First-principles data

* polar Pca2₁ orthorhombic ZrO2, clamped to the polar phase's (011) plane at +3% biaxial strain, in its own lowest orientation: r2SCAN+rVV10 cell volume normalised by the number of cation sites 35.18 Å³, mean in-plane stress (tensile positive) 9.0 GPa
* monoclinic HfO2 (space group P21/c), In on Hf's site next to Nb on Hf's site, net spin 1 μB at charge -1 and 2 μB at charge -2, in a metastable form at charge -1: DFT (r2SCAN) (remark: the pair isn't bound at some charges; such energies were too low in their lab check) vertical photoionization energy for electron emission from charge state -2 1.41 eV
* ordered In0.5Ga0.5As, In PKA, CuAu-ordered zinc blende structure, bonded to 4 As, 144-atom cell at 0 K, kicked about 3° off [100], 56° from pointing at a bonded neighbour, on a line that passes 1.9 Å from the As atom 4.5 Å ahead, one trajectory after a recoil of 18.8 eV: r2SCAN molecular dynamics ΔE_pot at 835.47 fs (relative to the pristine crystal) 9.30 eV
* SiC (space group F-43m, No. 216), B interstitial at the Si-core 90° Shockley partial dislocation, Burgers vector 1/6⟨112⟩, line along ⟨110⟩, glide plane (111), core structure: glide set, with the double-period reconstruction, one defect per 12.3 Å of line: dielectric-dependent r2SCAN hybrid on r2SCAN geometries (remark: the same calculation in r2SCAN missed its lab check in Si) defect–dislocation binding energy at midgap EF, q = +1 at the core and q = +3 in the bulk, positive for attraction 2.83 eV
* C_Si–H complex near the interface between SiO2 and the polar faces of 4H-SiC, 1.4 Å into the 4H-SiC from interface 2, the C face, (000-1), of 4H-SiC against SiO2: HISS (remark: one site in one model; shallow levels aren't counted; includes a wider rearrangement of the stack; its depth differs with its charge) favored charge state with the Fermi energy at the 4H-SiC VBM 3 e, thermodynamically stable charge state with the Fermi level at the 4H-SiC CBM -1 e
* α-In2Se3-type Ga2O3 monolayer, in a form that is polar, but stacked as AbBaC, on its own relaxed lattice: DFT (LDA) (remark: not checked against measurements) energy difference ΔE with respect to the polar phase 3.72 meV per 5-atom cell
* amorphous Al2O3 on amorphous InGaZn4O7, Al atom (bonded to 5 O at 1.75 to 2.01 Å; 3.0 Å from the defect's centre; 3.1 Å into the amorphous Al2O3 from the interface) at an O vacancy with added S (charge +6; 0.9 Å into the amorphous Al2O3 from the interface) in a stack: r2SCAN ΔSCF on HSE06 geometries (remark: atoms' shifts narrowly missed their lab check; one small model of the interface; includes a wider rearrangement of the stack; an unsure alignment; atoms move off their sites; the passivant doesn't stay bonded at the defect; the frozen core made Al's shifts 12% off in test molecules) Al 2p chemical shift relative to the same atom in the absence of the defect 1.64 eV
* an As dangling bond (backed by one As, one Ga and one In) near the interface of Al2O3 on As-terminated In0.5Ga0.5As(001), 1.4 Å into the In0.5Ga0.5As from interface 2, the lower As-terminated (001) face of In0.5Ga0.5As against Al2O3, total charge 0, reaction: As-H + H′2 → As-H′ + HH′: DFT (r2SCAN) (remark: one path at one site in one model; an end point may not be fully relaxed; more than one step, with one saddle converged; not checked against measurements) ETS − [E(neutral passivated site) + E(H2, gas)] 0.92 eV
* interstitial O in amorphous In-Ga-Zn-O with an In:Ga:Zn atomic ratio of 1:3:2, at a site where it rests at charge 0 as a peroxide ion, with O bonded to Ga at 1.94 Å, Ga at 2.12 Å, and O bonded to Zn at 2.02 Å, Ga at 2.16 Å, Zn at 2.19 Å, Fermi level at the conduction band minimum, against ½O2: HISS (remark: a learned potential made the glass; not checked against measurements, and a related check on crystals missed; one site in one model) E_form, charge state 0 1.01 eV, E_form, charge state -2 -3.22 eV
* the intermediate in the aqueous cleavage of the Si-C bond of Si(CH3)(OH)2-CH3 (a cluster model of a low-k organosilicate) by acid hydrolysis with H3O⁺, 3 further explicit waters, etchant at 1 mol/L, dissociative path; at this point: with the bond broken and nothing in its place: B3LYP-D4/C-PCM Si–C distance to the leaving group 3.086 Å
* zinc-blende GaAs, gallium–vacancy defect pair (Ga_As–V_As), charge 0, spin 1/2, about C1 symmetry, nucleus: As with 4 Ga at 2.40 to 2.51 Å, 3.8 Å from the atom with the most spin: PBEsol on HSE06 geometries (remark: the isotropic part lacks core polarization; in a test radical the isotropic part was over 25% off the all-electron value) A_iso(⁷⁵As) 60.1 MHz, ⁷⁵As dipolar hyperfine coupling A_dip (A∥ = A_iso + 2A_dip) 17.9 MHz
* NH2OH + SiH2(OH)(PH2) reaction yielding SiH2(OH)(ONH2) + PH3 in water, undissociated molecules at 1 mol/L in pure water, no explicit solvent: ωB97M-V/C-PCM//B3LYP-D4 (remark: checked against only a few measurements) Gibbs free energy of reaction at 25 °C -79.6 kJ/mol
* O vacancy decorated with 2 H atoms near the amorphous HfO2/amorphous InGa3Zn2O8 interface, 0.7 Å into the amorphous InGa3Zn2O8 from interface 1: hybrid DFT (HSE06) (remark: one site in one model; the passivant doesn't stay bonded at the defect) spin-only total magnetic moment of the supercell, charge state +2 0.00 μB
* bare tetragonal SrTiO3(001), SrO-ended, ordered monolayer of the amine C8H19N (R-NH2 → RNH2*, R = octyl), 4.95 molecules per nm², 3 per cell: BEEF-vdW on rev-vdW-DF2 geometries (remark: not checked against measurements) SAM formation energy per molecule vs the unfunctionalized surface and gas-phase precursor (negative if exothermic) -1.02 eV
* gaseous Mo(NCMe)2, name: bis(acetonitrile)molybdenum: B2GP-PLYP-D3(BJ)//ωB97X-D3(BJ) (remark: not checked against measurements; spin-contaminated) VDE of the anion 1.90 eV
* sinoite (Si2N2O), aluminum–boron defect pair (Al_Si–B_Si), charge 0, spin 1, about C1 symmetry, nucleus: Si with 1 O at 1.62 Å and 3 N at 1.70 to 1.77 Å, 1.77 Å from the atom with the most spin: hybrid DFT (HSE06) spin-up minus spin-down electron count in the atom's Voronoi cell 0.003 electrons, site-projected net spin of s character (PAW sphere) -0.003 electrons, p-orbital spin population in the atom's PAW sphere -0.008 electrons, integrated d spin density inside the atomic PAW sphere 0.005 electrons
* the aqueous cleavage of the In-O bond of In(OH)2(H2O)-OGa(OH)2(H2O) (a cluster model of an oxide of In, Ga, Zn or Sn, such as IGZO or ITO) by H2O2 (keeping its O-O bond), 3 further explicit waters, etchant at 1 mol/L, a path on which the metal first binds the new group: ωB97M-V/C-PCM//B3LYP-D4 (remark: this method missed its lab check; includes the metal's uptake of water; the metal may hold too few waters; forms with a further bridge, which can be much lower, were left out) relative free energy of the product complex (PC) at 25 °C, with the sum of the isolated reactants set to zero -38.0 kJ/mol
* w-AlN, magnesium–hydrogen defect pair (Mg_Al–H_i), net spin 1 μB at charge +1 and 0 μB at charge 0: HISS configuration coordinate displacement ΔQ for the +1/0 transition 1.42 amu^½ Å, largest atomic displacement between the +1 and 0 charge states 0.19 Å
* one Cd atom on suspended single-layer 1T-HfSe2 with a closest-spaced pair of V_Se, one per face, where it lands, in a periodic sheet of 46 atoms: HSE06+rVV10 on r2SCAN+rVV10 geometries (remark: the spin state depends on the k-mesh) highest occupied molecular orbital (HOMO) energy with respect to the vacuum on the atom's side of the sheet -4.77 eV, E_LUMO − E_vac (atom side) -4.43 eV
* amorphous InGaZnO4 generated with a cooling rate of 3 K/ps, H atom (neighbours Ga at 1.68 Å (which has 2 O), In at 1.94 Å (5 O); nearest O at 2.69 and 2.74 Å) at an O vacancy holding one H (charge 0; as H on metal; the missing O was bonded to 2 In and 1 Ga; nearest metals Ga at 1.7 Å, In at 2.0 Å, In at 2.4 Å, Ga at 3.3 Å and Zn at 3.4 Å): LAK on r2SCAN geometries (remark: a learned potential made the glass; it may ionize in a larger cell; this form is never the stable one in HSE06) spin-up minus spin-down s-electron count in the atomic PAW sphere 0.010 electrons
* Ti substituting for Si at the coincidence interface of tetragonal MoSi2(110) with Si-terminated 3C-SiC(111), one solute atom per 0.71 nm², matched at 4:9 surface cells, rotated by 0.1°, SiC strained by -2% and -2.3%: DFT (r2SCAN) (remark: this method missed its lab check; an idealized interface, with no sites tried inside the SiC) Rice-Wang ΔW_sep per solute, solute retained on the cleaved MoSi2 surface (< 0 embrittling) 0.64 eV, shift in the work of separation per unit interface area due to segregation, for cleavage leaving the solute on MoSi2 0.14 J/m2
* atomic H adsorbed on Al/Ni-terminated NiAl(110) precovered with 3.0 (EtCp) per nm², 1.64 nm² cell: optB88-vdW//rev-vdW-DF2 (remark: the same calculation in rev-vdW-DF2 missed its lab check on clean surfaces; the clean surface's cell may differ in width) adsorption energy difference from the bare surface (positive if weaker) -0.04 eV
* aqueous Si(CH=CH2)(CH3)2-OSiH3, before any attack on the bond shown by the dash: ωB97M-V/SMD//B3LYP-D4 Si(central)–O(leaving) Wiberg index 0.71, IAO-derived charge of the silicon center 1.57 e, IAO charge on the leaving O -1.01 e, ε_HOMO -9.855 eV, lowest virtual orbital energy εL (possibly a diffuse state) 1.034 eV
* cleavage of chlorine from surface-bound SiCl3OH, with SiCl2OH and Cl both staying adsorbed, on Mo5Si3(110) terminated by silicon: harmonic transition-state theory on r2SCAN+rVV10//rev-vdW-DF2 (remark: the same calculation in rev-vdW-DF2 missed its lab check on barriers) lg(k_fwd/s⁻¹) at 200 °C 4.8, lg(k_fwd/s⁻¹) at 300 °C 6.1, lg(k_fwd/s⁻¹) at 400 °C 7.0, log10 kb (s⁻¹ per site, unit coverages) at 300 °C -7.4, log10 of the reaction probability per gas-surface collision at 300 °C -6.7